Simulation summary

compound & space group & case & theory & remark & result \\
\hline
(010) VNiGe surface & No. 11 & 12.1-Å-thick slab & N12 & - & density of states within about 0.2 eV of the Fermi energy 0.796 states/eV per atom \\
(0001) Mg₂In₃ surface & No. 166 & 12.2-Å-thick slab & EV93 & - & density of states within about 0.2 eV of the Fermi energy 0.568 states/eV per atom \\
Ir6CoGa5 & Immm & (001) surface, 19.1 Å film & r²SCAN & - & density of states within about 0.2 eV of the Fermi energy 0.279 states/eV per atom; DOS spin polarization near E_F 0.66 %; highest spin magnetic moment among all atomic sites 2.189 μ_B \\
Au2AgZn4 & R-3m & (10-11) surface, 7.4 Å film & GGA-PBEsol & - & density of states within about 0.2 eV of the Fermi energy 0.327 states/eV per atom \\
scandium monosulfide & No. 194 & - & r²SCAN & - & density of states within about 0.2 eV of the Fermi energy 0.539 states/eV per atom; mean Fermi velocity ⟨v_F⟩ 4.325 10⁵ m/s \\
TaMn5Al4 & P4/mmm & (110) surface, 8.4 Å film & r²SCAN & - & density of states within about 0.2 eV of the Fermi energy 0.575 states/eV per atom; DOS spin polarization near E_F -25.81 %; highest spin magnetic moment among all atomic sites 3.720 μ_B \\
(100) Hf₄Fe surface & No. 87 & 3.8-Å-thick slab & MGGAC & - & density of states within about 0.2 eV of the Fermi energy 0.832 states/eV per atom; DOS spin polarization near E_F -26.21 %; highest spin magnetic moment among all atomic sites 2.825 μ_B \\
NbPd & - & slab cut parallel to the (101) plane, roughly 9 Å in thickness, a {111} face of the cubic parent, outermost niobium substituted with manganese & GGA-PBEsol & - & density of states within about 0.2 eV of the Fermi energy 0.943 states/eV per atom; DOS spin polarization near E_F -25.05 %; highest spin magnetic moment among all atomic sites 3.861 μ_B \\
Ta₆Mo & No. 148 & - & GGA-PBEsol & - & density of states within about 0.2 eV of the Fermi energy 1.102 states/eV per atom \\
(101̄0) ScPd₂Ga surface & No. 194 & 3.7-Å-thick slab & HSE & - & density of states within about 0.2 eV of the Fermi energy 0.519 states/eV per atom \\
La3RhAu & Cmcm & - & BEEF-vdW & - & density of states within about 0.2 eV of the Fermi energy 0.992 states/eV per atom \\
(001) dinickel boride surface & No. 62 & 6.2-Å-thick slab & r2SCAN+rVV10 & - & density of states within about 0.2 eV of the Fermi energy 0.541 states/eV per atom \\
(112̄0) PtAgCu₂ surface & No. 166 & 6.8-Å-thick slab & r²SCAN & doubtful & density of states within about 0.2 eV of the Fermi energy 0.404 states/eV per atom \\
9R copper & - & - & HSEsol & - & density of states within about 0.2 eV of the Fermi energy 0.235 states/eV per atom; mean Fermi velocity ⟨v_F⟩ 13.13 10⁵ m/s \\
(112̄0) MnFePdNi surface & No. 156 & 6.4-Å-thick slab & r²SCAN & - & density of states within about 0.2 eV of the Fermi energy 0.761 states/eV per atom; DOS spin polarization near E_F -57.66 %; highest spin magnetic moment among all atomic sites 4.096 μ_B \\
(110) Nb₂WCrC₂ surface & No. 99 & 4.4-Å-thick slab & HISS & doubtful & density of states within about 0.2 eV of the Fermi energy 0.375 states/eV per atom \\
(110) ScAuAg surface & No. 123 & 7.4-Å-thick slab & GGA-PBEsol & - & density of states within about 0.2 eV of the Fermi energy 0.694 states/eV per atom \\
(101̄1) Nb₂Co₃Zn₂ surface & No. 166 & 10.7-Å-thick slab & SOGGA & - & density of states within about 0.2 eV of the Fermi energy 0.613 states/eV per atom; DOS spin polarization near E_F 10.91 %; highest spin magnetic moment among all atomic sites 0.786 μ_B \\
BaAgGa₃ & No. 107 & - & DFT-LDA & - & density of states within about 0.2 eV of the Fermi energy 0.431 states/eV per atom \\
FeRh2Sn & I4/mmm & (100) surface, 4.1 Å film & HSE03 & - & density of states within about 0.2 eV of the Fermi energy 0.570 states/eV per atom; DOS spin polarization near E_F -25.93 %; highest spin magnetic moment among all atomic sites 3.688 μ_B \\
IrSb & P63/mmc & (11-20) surface, 12.0 Å film & r²SCAN & - & density of states within about 0.2 eV of the Fermi energy 0.393 states/eV per atom \\
LaRhGa & No. 189 & - & HSE & - & density of states within about 0.2 eV of the Fermi energy 0.683 states/eV per atom \\
(110) La₂AuGe surface & No. 225 & 10.5-Å-thick slab & r²SCAN & - & density of states within about 0.2 eV of the Fermi energy 0.849 states/eV per atom \\
(101̄0) ScZr₃Ru₄ surface & No. 166 & 6.6-Å-thick slab & HSEsol & - & density of states within about 0.2 eV of the Fermi energy 0.563 states/eV per atom \\